First-principles data

CaNi<sub>3</sub>B<sub>2</sub> [P6/mmm] by r²SCAN => electron occupation of the 3d subshell per nickel atom 8.8, barycentre of the filled part of the Ni 3d band referenced to the Fermi energy -2.71 eV, electron occupation of the 2p subshell per boron atom 2.8, barycentre of the filled part of the B 2p band referenced to the Fermi energy -4.10 eV
La3Mg7Ag4 [C2/m] by r²SCAN => electron occupation of the 5d subshell per lanthanum atom 2.7, barycentre of the filled part of the La 5d band referenced to the Fermi energy -1.53 eV, electron occupation of the 4f subshell per lanthanum atom 0.1, barycentre of the filled part of the La 4f band referenced to the Fermi energy -1.13 eV, electron occupation of the 4d subshell per silver atom 9.8, barycentre of the filled part of the Ag 4d band referenced to the Fermi energy -5.24 eV